Simulation summary

rev-vdW-DF2 gives AlI3* on Al/Ni-terminated NiAl(110) bearing 1.2 pre-adsorbed N,N′-diisopropylacetamidinate (iPr-amd) ligands per nm² (1.64 nm² cell, iPr-amd: N,N'-diisopropylacetamidinate) (remark: a bond is so stretched that an adsorbate may be little more than its pieces; an adsorbed state may be short-lived; it may split as it lands) a shortest bond from adsorbate Al to surface Ni of 2.34 Å, a shortest bond from adsorbate Al to surface Al of 2.92 Å, a shortest bond from adsorbate I to surface Ni of 2.62 Å, a shortest bond from adsorbate I to surface Al of 2.97 Å and a Al-I bond length within the adsorbate of 2.61 Å. rev-vdW-DF2 gives AlH(dmap) adsorbed on Ni(111) (dmap: 1-dimethylamino-2-propoxide) (remark: some starts fell apart, so it may be short-lived) a shortest bond from adsorbate Al to surface Ni of 2.32 Å, a shortest bond from adsorbate O to surface Ni of 1.98 Å, a longest C-C bond length within the adsorbate of 1.53 Å, a C-O bond length within the adsorbate of 1.44 Å, a Al-N bond length within the adsorbate of 2.14 Å and a longest C-N bond length within the adsorbate of 1.50 Å.